DFT results

Task: estimate the vdW-DF-cx result for Mg4IrCu (space group I422) (at 7.5 GPa).
Answer: volume 17 Å³/atom

Task: estimate the WC result for tetragonal Cs₂MnF₂Cl₄ (space group I4/mmm, #139).
Answer: volume 27 Å³/atom

Q: What does BLYP give for rhombohedral Ir₄P₄Te₃S (space group R3, #146) (+1.5% biaxial strain in the (0001) plane)?
A: The volume is 20 Å³/atom.

Task: estimate the MACE-MPA-0 (machine-learned potential) result for AlAgCu2 (space group P4mm).
Answer: volume 14 Å³/atom